r²SCAN run on hexagonal ScCaCCl in P63mc, #186 finished: B_0 = 73 GPa
r2SCAN+rVV10 run on Ir2SiO7 in P1 (remark: the magnetic order is undecided) finished: magnetic moment = 0.00 μB/atom
r²SCAN run on cubic ZnCu6O8 in Fm-3m, #225 finished: crystallographic density D_x = 5.22 g/cm^3, energy relative to the most stable decomposition products = 46 meV atom⁻¹, cohesive energy (E_coh) = 3.97 eV atom⁻¹, Fermi-level density of states = 0.20 per eV per atom
r²SCAN run on monoclinic NbSnO3F (100) in P21/c, #14 finished: E_surf = 0.12 J/m2
r²SCAN run on tetragonal Al2GaBN4 in P42/mmc, #131 finished: volume per atom = 11.2 A^3/atom
r²SCAN run on orthorhombic Al5Be20Ni2Mn3 in Imm2, #44 finished: ΔH_f = -0.25 eV atom⁻¹
HSE run on orthorhombic WCoN2 in Cmcm, #63 finished: calculated E_g (direct) = 0.60 eV
r2SCAN+U run on tetragonal Mn2Cu4CaO8 in I4/mmm, #139 finished: shear modulus G = 45 GPa, Young's modulus (Y) = 121 GPa
r²SCAN run on tetragonal BiMnLi in P4/nmm, #129 finished: magnetic moment = 0.00 μB/atom
r²SCAN run on CaCu5-type Ni5Th finished: shear modulus G = 71 GPa, Young's modulus (Y) = 187 GPa
r²SCAN run on orthorhombic Zr2Sc2O7 (010) in Amm2, #38 finished: E_surf = 1.05 J/m2
r2SCAN+rVV10 run on triclinic HfInYTe5 in P-1, #2 finished: crystallographic density D_x = 6.15 g/cm^3, energy relative to the most stable decomposition products = 54 meV atom⁻¹, cohesive energy (E_coh) = 4.25 eV atom⁻¹, Fermi-level density of states = 0.09 per eV per atom
r²SCAN run on triclinic La2Sr3As4 in P1, #1 finished: crystallographic density D_x = 4.54 g/cm^3, energy relative to the most stable decomposition products = 73 meV atom⁻¹, cohesive energy (E_coh) = 4.25 eV atom⁻¹
r²SCAN run on monoclinic Rh2SrGe4 in C2/m, #12 finished: magnetic moment = 0.00 μB/atom
r²SCAN run on monoclinic Ni2SrC2 in C2, #5 finished: crystallographic density D_x = 5.36 g/cm^3, energy relative to the most stable decomposition products = 41 meV atom⁻¹, cohesive energy (E_coh) = 5.37 eV atom⁻¹, Fermi-level density of states = 0.32 per eV per atom
r²SCAN run on orthorhombic tricopper silicide (Cu3Si) in Pmmn, #59 finished: crystallographic density D_x = 7.80 g/cm^3, cohesive energy (E_coh) = 4.15 eV atom⁻¹, Fermi-level density of states = 0.244 per eV per atom